DFT results

Nb₄AlTe₈ (space group F4̄3m, No. 216) was studied in DFT (PBE), where its cell length a equals 11.27 angstrom, its mass per unit volume equals 6.583 g cm⁻³, its mean nearest-neighbour (NN) spacing equals 2.710 angstrom and its shortest nearest-neighbor distance equals 2.666 angstrom.
La substituting for Hf in HfSnS2Se2 (space group Pm) (1 in 4) was studied in PBE+D3(BJ), where its cell length a equals 5.619 angstrom, its length of lattice vector b equals 3.792 angstrom, its unit-cell parameter c equals 6.677 angstrom, its average of the 6 shortest interatomic distances from the doping site equals 3.004 angstrom and its lattice volume change on a per-atom basis equals -0.851 %.